First-principles data

Crystal & Space group & System & Theory & Remark & Result \\
\hline
CuMgFeO$_{3}$ & P2$_{1}$/m & - & r2SCAN+U & - & cell volume per atom 11 Å³ per atom \\
VCrRh$_{2}$ & I4/mmm & double counting: fixed, bands: r2scan, kelvin: 600 & r2SCAN+DMFT at 600 K with a fixed double counting, paramagnetic & - & paramagnetic DMFT band gap 0.0 eV; maximum single-axis long-lived local moment of the paramagnetic phase from DMFT 1.29 μ_B; maximum root-mean-square z component of the instantaneous local moment in DMFT 2.44 μ_B \\
BaBiSnF$_{7}$ & P2$_{1}$ & - & r²SCAN & - & net magnetization 0.0 μ_B/atom \\
(101) Ta$_{4}$Ir$_{5}$As$_{5}$ surface & I$\bar{4}$ & - & GGA-PBEsol & may be polar & surface energy per unit area 1.9 J m⁻² \\